First-principles data

ScNiZn<sub>4</sub> (Pmma), W<sub>Sc</sub>, sublattice concentration 1/4 by LDA (remark: doubtful: it includes the strain energy of another functional's geometry) -> energy of substitution 2.7 eV
VRh<sub>8</sub> (I4/mmm), (110) surface, d<sub>slab</sub> = 11.3 Å by MS1 -> E<sub>vac</sub> − E<sub>F</sub> 4.8 eV
FeIn2O4 (I41/amd) by rev-vdW-DF2 -> N(E) within ~0.4 eV of E<sub>F</sub> 0.444 states/eV per atom, spin polarization near the Fermi level -94.37 %, largest atomic spin magnetic moment 3.575 Bohr magnetons
Y<sub>4</sub>RhNi (C2/c), (001) surface, d<sub>slab</sub> = 10.1 Å by SOGGA -> E<sub>vac</sub> − E<sub>F</sub> 2.9 eV
TeAsI (P2<sub>1</sub>/m), neutral As<sub>I</sub>, 24-atom cell, chemical potentials of the pure elements by vdW-DF3-opt1 (remark: doubtful: it includes the strain energy of another functional's geometry) -> E<sub>form</sub> 2.4 eV
La<sub>6</sub>AlCrO<sub>2</sub> (Fm-3m) by LDA (remark: doubtful: it includes the strain energy of another functional's geometry) -> E<sub>mix</sub> (ref. La<sub>3</sub>AlO and La<sub>3</sub>CrO, both Pm-3m) 15.48 meV atom⁻¹
Sr<sub>3</sub>RuO<sub>6</sub> (R-3), neutral v<sub>O</sub> (site 2 of 2), 40-atom cell, chemical potentials of the pure elements by PBEsol -> E<sub>form</sub> 2.5 eV
Sr<sub>3</sub>HfV<sub>2</sub>O<sub>9</sub> (P-3m1), neutral H<sub>i</sub>, 30-atom cell, chemical potentials of the pure elements by r2SCAN+rVV10 (remark: doubtful: it includes the strain energy of another functional's geometry) -> E<sub>form</sub> 3.1 eV
CaNbB<sub>4</sub> (P6/mmm), (11-20) surface, d<sub>slab</sub> = 4.6 Å by SevenNet-l3i5 (machine-learned potential) -> surface energy σ 2.0 J/m²
La3Y5S8 (R-3m), neutral H interstitial, 32-atom cell, from the pure elements by SevenNet-l3i5 (machine-learned potential) -> E<sub>form</sub> -0.3 eV
ordered Cs<sub>2</sub>BaCl<sub>2</sub>I<sub>0.5</sub>Br<sub>1.5</sub> (Amm2) by HSE06 -> density 3.253 g/cm^3, ⟨d<sub>NN</sub>⟩ 3.227 Å, a-axis length 8.405 Å, b-axis length 8.411 Å, length of lattice vector c 18.99 Å, average bond length from Ba to its 6 closest atoms 3.060 Å
CoAg2Cu3 (P-3m1), (10-10) surface, 4.6 Å film by EAM (force field) -> surface energy σ 1.3 J/m²
Ba<sub>5</sub>Mg<sub>4</sub>In<sub>4</sub> (C2/m) by PET-OMAD-S (machine-learned potential) -> Voigt–Reuss–Hill shear modulus 9.52 GPa, Hill Young's modulus E<sub>H</sub> 25.14 GPa, Poisson's ratio (Voigt–Reuss–Hill average) 0.321
NaCdAs (Pnma), (001) surface, d<sub>slab</sub> = 8.0 Å by HSE06 -> IP 3.4 eV
Nb3Pd2 (I4/mmm), (101) surface, 8.3 Å film by r²SCAN -> N(E) within ~0.2 eV of E<sub>F</sub> 0.983 states/eV per atom
NiAuZn<sub>3</sub> (P2<sub>1</sub>/m), (010) surface, d<sub>slab</sub> = 7.3 Å by r²SCAN -> surface energy σ 1.4 J/m²